Calculated properties

At the r2SCAN with semicore states level, a Ga atom (bonded to 4 O at 1.85 to 1.89 Å) (the higher in coupling of 2 such) in InGaZnO4 quenched into the amorphous state at 3 K ps⁻¹ (melt-quench model no. 5, without defects) (remark: such values missed their lab check; a learned potential made the glass) shows a C_Q (e²qQ/h) of ⁷¹Ga of 23.6 MHz.

At the r2SCAN+rVV10 level, a vacancy of W beside an adatom of H in free-standing monolayer 2H-WSe2 (remark: such values missed their lab check) shows a charge-state transition level (1-/2-) referenced to the VBM of 1.87 eV, a charge-state transition level (1-/2-) under the CBM of -0.17 eV and a Fermi-level position of the -1/-2 charge-state transition, with the vacuum level as zero of -3.47 eV.

According to scalar-relativistic r2SCAN, the isolated neutral He–Li diatomic system (energetically lowest electronic state obtained) has a highest occupied molecular orbital (HOMO) energy at r = 0.25 Å of -5.87 eV, a highest occupied molecular orbital (HOMO) energy at r = 0.3 Å of -5.14 eV, a highest occupied molecular orbital (HOMO) energy at r = 0.35 Å of -4.53 eV, a highest occupied molecular orbital (HOMO) energy at r = 0.4 Å of -4.10 eV, a highest occupied molecular orbital (HOMO) energy at r = 0.45 Å of -3.80 eV and a highest occupied molecular orbital (HOMO) energy at r = 0.5 Å of -3.57 eV.

At the r2SCAN ΔSCF on r2SCAN+rVV10 geometries level, a Ru atom (in C5H5Ru; bonded to 5 C, and to 2 N of the surface) of the adsorbed product of the step N-H* + RuCp2 → N-Ru(C5H5)* + CpH on Si3N4(0001) (β phase, NH2: 6.0 nm⁻², NH: 6.0 nm⁻²) (at a coverage of 0.67/nm²) (remark: not checked against measurements; the product may have lower forms; less sure for a transition metal in a compound) shows a core-level Ru 3d5/2 binding-energy shift (relative to Ru bonded to 10 C in gaseous RuCp2) of -1.42 eV, an initial-state part of the Ru 3d5/2 shift (relative to Ru bonded to 10 C in gaseous RuCp2) of -0.46 eV and a final-state (screening) part of the Ru 3d5/2 shift (relative to Ru bonded to 10 C in gaseous RuCp2) of -0.96 eV.

According to transition-state theory on rev-vdW-DF2//r2SCAN+rVV10, the reaction O-H* + acetone → O-(acetone·H)* on amorphous SiO2 with 4.1×10¹⁴ OH/cm² (1.45 nm² surface unit cell, gas-phase pressure of 10 Pa) (remark: this method missed its lab check on sticking probabilities; one patch of a glass that a learned potential made; the product can fall back, so it assumes a further step that takes 1 s; the slab has a lower form) has a common logarithm of the net per-site reaction rate in s⁻¹ at 150 °C, competition from other reactions ignored of -10.2, a common logarithm of the net per-site reaction rate in s⁻¹ at 250 °C, competition from other reactions ignored of -11.0, a common logarithm of the net per-site reaction rate in s⁻¹ at 350 °C, competition from other reactions ignored of -11.6 and a common logarithm of the net per-site reaction rate in s⁻¹ at 450 °C, competition from other reactions ignored of -12.0.

According to DD-PBE0, self-trapped holes (a peroxide at charge +2) in amorphous Ga-Zn oxide (Ga:Zn = 1:5) (on atoms within a few Å of an O site at the top of the valence band, originally bonded to Zn at 1.91 Å, Zn at 1.92 Å, Zn at 2.06 Å, Zn at 2.08 Å) (remark: a learned potential made the glass; not checked against measurements, and a related check on crystals missed; a single hole may be bound too weakly; one site in one model; a lower form of another sort isn't counted) has a U_eff of -0.53 eV.

At the ωB97M-V//PBE0-D3(BJ) level, the gas-phase reaction TiMe(NMe2)3 → TiMe(NMe2)2 + NMe2 (remark: not checked against measurements; unsure, as CCSD(T) disagrees) shows a DH_298 (bond dissociation enthalpy) of 327.9 kJ/mol, a reaction Gibbs free energy at 298 K and 1 bar of 264 kJ/mol, a reaction Gibbs free energy at 500 K and 1 bar of 221 kJ/mol and a reaction Gibbs free energy at 700 K and 1 bar of 178 kJ/mol.

According to harmonic transition-state theory on rev-vdW-DF2, the reaction Si2* → 2 Si* on Al-terminated θ-CuAl2(001) (remark: this method missed its lab check on barriers; an earlier saddle may be higher; no saddle was found on the path) has a log10 of the rate constant of the forward reaction in s⁻¹ at 200 °C of 11.5, a log10 of the rate constant of the forward reaction in s⁻¹ at 300 °C of 11.9, a log10 of the rate constant of the forward reaction in s⁻¹ at 400 °C of 12.2 and a 300 °C reverse rate constant per site at unit coverages, log10(k/s⁻¹) of 6.3.